1. sodium calcium cobalt hydride (NaCaCoH6) (F-43m): PBEsol bulk modulus B 47 GPa
2. double perovskite PtNiLa2O6, spins ferromagnetic: r²SCAN formation energy per atom -2.43 eV per atom
3. scheelite-type YVO4 (I41/a): HSE06+BSE binding energy Eb of the lowest-energy direct exciton 1.039 eV, spectral position of the lowest-energy bright exciton 3.816 eV, refractive index at 589 nm including excitonic effects 2.257 [measured: YVO4 (tetragonal, I41/amd): refractive index 2.1 (single crystal, average index)]
4. Be2CdZn2Se5 (I-4m2): PBEsol hole effective mass (harmonic mean over directions) 0.317 m_0
5. intermetallic NdNb2Al4 (I4/mmm): PET-OMat-S (machine-learned potential) lowest zone-center optical phonon frequency (negative if imaginary) 123.8 cm-1
6. Mg3HfAu4 (P4/mmm): SCAN formation energy per atom -0.75 eV per atom
7. intermetallic V2Mn3CoPb2 (R3m): PBEsol formation energy per atom 0.33 eV per atom
8. manganese carbide (Mn6C) (P-31m): r²SCAN C33 504.0 GPa, C44 165.3 GPa, VRH Poisson's ratio 0.282, polycrystalline longitudinal elastic wave velocity vl 7.929 km/s, transverse sound velocity vt of the polycrystalline aggregate 4.371 km/s, θD from elastic constants 676.2 K